Relaxed structures from a DFT study of interstitial H in amorphous In-Al oxide (In:Al = 2:1)

They can include metastable forms and reference structures, such as a clean host or a free molecule. Learned potentials proposed many of the starting structures, and made any amorphous part.

A periodic cell (Al20HIn40O90, charge -1), relaxed in HSE06:
151
Lattice="12.339 0 0 0 12.339 0 0 0 12.339" pbc="T T T"
O 11.374 1.508 0.04
Al 6.611 8.731 0.06
O 4.809 8.811 0.065
O 9.088 12.232 0.289
Al 9.775 1.459 0.653
In 0.486 2.916 0.716
O 2.018 4.422 0.668
Al 5.26 12.332 0.829
O 6.487 1.251 0.918
In 9.044 4.726 0.969
O 0.057 11.082 1.071
O 11.13 4.105 1.263
O 3.739 0.586 1.415
In 11.796 6.071 1.546
O 2.862 6.977 1.474
Al 3.915 8.409 1.494
O 7.549 8.379 1.487
O 4.461 3.72 1.665
O 2.731 9.649 1.799
In 2.059 11.678 1.826
O 12.036 8.243 1.882
In 9.621 8.478 1.891
O 5.976 11.221 1.989
O 1.286 1.449 2.055
O 7.407 4.3 2.063
O 9.787 6.358 2.089
In 7.97 12.132 2.099
O 9.413 1.442 2.382
O 9.544 10.521 2.574
Al 5.865 4.016 2.732
In 2.896 5.179 2.665
O 4.982 8.18 2.847
In 3.769 2.028 2.879
In 1.41 8.453 3.025
In 11.48 11.126 2.999
O 0.822 5.714 3.064
In 6.862 7.327 3.165
H 8.295 3.747 3.477
O 4.992 5.316 3.607
O 1.113 10.663 3.612
O 5.699 2.519 3.678
O 2.609 3.463 3.981
In 5.679 10.878 4.029
O 2.965 0.513 4.115
In 1.053 1.692 4.12
O 11.949 3.204 4.068
O 9.819 8.216 4.134
O 7.639 11.851 4.141
O 11.596 0.469 4.22
In 10.181 2.154 4.193
O 2.85 7.286 4.188
O 8.888 3.807 4.257
Al 12.326 4.861 4.35
In 9.095 6.093 4.258
Al 4.296 8.264 4.466
O 6.905 9.141 4.462
In 8.769 10.14 4.615
O 3.867 9.938 4.662
O 11.017 5.827 4.961
O 0.543 8.353 4.995
O 10.889 10.313 5.111
Al 11.143 8.49 5.306
O 5.224 0.091 5.479
In 1.897 10.346 5.535
In 6.209 2.095 5.615
In 5.202 5.487 5.664
Al 3.436 0.706 5.827
O 0.928 4.979 5.845
O 5.14 7.525 5.819
O 7.962 6.539 6.039
In 1.944 6.914 6.004
O 1.74 1.56 6.122
O 6.562 4.06 6.129
O 10.4 1.576 6.303
In 11.303 12.039 6.265
In 2.401 3.497 6.408
O 4.247 2.168 6.561
In 6.996 8.333 6.592
O 7.456 0.794 6.744
O 3.398 5.375 6.669
O 8.521 9.777 6.691
O 10.895 7.742 6.878
O 2.545 8.84 6.908
O 5.901 10.175 6.921
O 3.126 11.676 6.937
Al 6.173 11.893 6.899
In 11.632 5.608 7.132
O 0.679 11.207 7.069
O 9.965 4.317 7.154
In 8.037 4.936 7.237
Al 10.624 2.743 7.587
O 1.063 6.851 7.879
In 4.124 9.926 7.853
O 12.232 3.327 7.957
O 10.542 11.074 8.01
Al 9.078 10.155 8.264
Al 1.925 11.865 8.351
O 5.622 0.044 8.496
O 2.79 3.432 8.581
O 7.05 7.63 8.583
Al 11.07 8.003 8.576
Al 1.762 8.463 8.559
O 6.331 2.83 8.683
In 7.796 1.202 8.755
In 4.438 1.929 8.762
In 3.124 5.525 8.907
O 9.596 2.253 8.962
O 5.278 5.426 8.982
O 0.072 9.061 8.964
O 2.375 10.213 9.108
Al 11.91 10.792 9.05
O 11.027 6.358 9.224
O 3.274 7.615 9.177
O 2.976 0.562 9.348
O 8.01 4.903 9.319
O 9.598 8.73 9.263
O 0.459 12.284 9.333
O 8.243 11.241 9.354
In 0.998 3.095 9.677
Al 6.365 4.263 9.684
In 5.331 7.428 9.835
O 4.993 9.638 9.76
O 1.352 5.273 10.129
In 8.48 7.008 10.096
In 6.26 11.339 10.262
In 9.57 3.758 10.402
Al 11.975 5.622 10.531
O 7.138 0.978 10.659
O 11.594 3.915 10.701
O 11.329 10.765 10.777
O 4.163 2.179 10.992
Al 3.071 0.786 11.139
O 3.893 5.789 11.142
In 3.318 10.004 11.128
O 1.49 1.887 11.314
O 6.829 7.366 11.298
O 6.31 3.757 11.374
O 9.415 5.607 11.437
In 9.267 10.617 11.351
In 0.168 0.048 11.511
O 1.755 8.63 11.507
O 4.646 11.834 11.559
O 7.262 10.186 11.7
O 2.151 11.709 11.842
Al 7.016 2.193 11.889
In 2.108 6.505 11.881
O 12.285 6.639 11.938
In 4.103 3.941 12
O 8.773 2.742 12.156
O 10.121 8.918 12.265
In 12.208 9.171 12.258

A periodic cell (Al20In40O90), relaxed in r2SCAN:
150
Lattice="12.339 0 0 0 12.339 0 0 0 12.339" pbc="T T T"
O 8.693 2.697 0.04
O 4.893 8.579 0.001
Al 6.714 8.668 0.061
O 9.083 12.151 0.23
Al 9.773 1.348 0.667
In 0.486 2.891 0.688
O 2.074 4.398 0.671
Al 5.207 12.295 0.841
O 6.447 1.209 0.985
O 0.005 11.066 1.033
O 11.199 4.062 1.322
O 3.716 0.673 1.386
In 9.028 4.556 1.359
O 2.818 7.019 1.488
O 7.57 8.215 1.521
Al 3.934 8.405 1.455
In 11.791 6.041 1.55
O 2.788 9.694 1.706
O 4.535 3.803 1.752
In 2.043 11.703 1.796
O 12.015 8.229 1.881
In 9.663 8.429 1.908
O 1.149 1.361 2.033
O 5.898 11.138 1.967
In 7.948 12.01 2.036
O 7.135 5.212 2.121
O 9.811 6.344 2.219
O 9.531 1.2 2.397
O 9.539 10.458 2.538
In 2.924 5.22 2.691
Al 5.896 4.219 2.835
O 4.954 8.171 2.846
In 3.949 2.049 2.921
O 0.868 5.712 3.047
In 1.419 8.478 2.993
In 11.457 11.199 2.969
In 6.754 7.168 3.112
O 9.093 3.899 3.548
O 1.119 10.668 3.569
O 5.859 2.674 3.723
O 4.992 5.476 3.72
O 2.696 3.458 3.983
In 5.647 10.86 4.026
O 3.057 0.538 4.093
In 1.116 1.662 4.111
In 10.204 2.23 4.101
O 12.042 3.195 4.114
O 7.603 11.816 4.098
O 2.829 7.285 4.181
O 9.766 8.127 4.196
O 11.628 0.487 4.258
In 9.357 5.856 4.287
Al 0.136 4.831 4.365
O 6.905 9.088 4.355
Al 4.268 8.261 4.473
In 8.775 10.126 4.565
O 3.832 9.932 4.672
O 11.238 5.878 5.02
O 0.546 8.389 5.011
O 7.496 6.455 5.056
O 10.884 10.308 5.084
Al 11.129 8.474 5.316
O 5.265 0.08 5.5
In 1.826 10.315 5.545
In 6.298 2.122 5.667
Al 3.487 0.673 5.834
In 5.319 5.545 5.77
O 1.064 4.943 5.857
O 5.075 7.602 5.9
In 1.959 6.909 6.018
O 1.8 1.537 6.136
O 6.681 4.09 6.244
In 11.251 12.096 6.245
O 10.329 1.669 6.256
In 2.534 3.485 6.346
In 7.046 8.306 6.39
O 4.313 2.162 6.559
O 8.526 9.772 6.644
O 3.483 5.395 6.719
O 7.49 0.773 6.783
O 10.835 7.719 6.891
O 2.506 8.808 6.941
O 5.951 10.133 6.947
O 3.126 11.635 6.928
Al 6.201 11.866 6.926
O 9.846 4.435 6.966
O 0.631 11.208 7.094
In 11.689 5.574 7.163
In 7.996 5.18 7.384
Al 10.475 2.857 7.541
In 4.137 9.841 7.829
O 1.024 6.814 7.893
O 12.075 3.494 7.962
O 7.677 7.094 8.001
O 10.493 11.14 7.99
Al 9.046 10.187 8.227
Al 1.929 11.87 8.338
O 5.616 0.029 8.514
O 2.772 3.417 8.569
Al 10.989 8.03 8.582
Al 1.713 8.45 8.59
In 7.778 1.236 8.8
In 4.442 1.917 8.79
O 6.294 2.861 8.761
In 3.13 5.507 8.885
O 0.027 9.062 8.924
O 9.562 2.333 8.983
Al 11.904 10.817 8.977
O 5.335 5.524 9.109
O 2.362 10.21 9.103
O 10.912 6.411 9.34
O 3.189 7.584 9.252
O 9.547 8.806 9.287
O 8.185 11.234 9.337
O 0.45 12.312 9.319
O 2.97 0.559 9.356
O 8.068 4.811 9.493
In 0.949 3.099 9.629
Al 6.385 4.279 9.793
O 4.998 9.552 9.763
O 1.35 5.287 10.136
In 8.702 6.844 10.177
In 5.096 7.369 10.251
In 6.245 11.302 10.284
In 9.581 3.673 10.635
Al 11.963 5.622 10.559
O 7.124 0.967 10.709
O 11.623 3.911 10.744
O 11.325 10.728 10.728
O 4.17 2.156 11.034
Al 3.011 0.821 11.142
O 6.987 7.487 11.097
In 3.256 10.046 11.102
O 1.469 1.91 11.292
O 3.919 5.814 11.255
In 9.259 10.53 11.274
In 0.111 0.038 11.487
O 6.275 3.744 11.482
O 1.739 8.63 11.484
O 4.617 11.764 11.574
O 9.435 5.492 11.707
O 7.253 10.205 11.799
O 2.11 11.74 11.841
In 2.076 6.499 11.898
Al 6.962 2.158 11.953
O 12.27 6.655 11.951
In 4.079 3.908 12.075
O 10.077 8.816 12.225
In 12.17 9.153 12.227
O 11.301 1.545 12.256
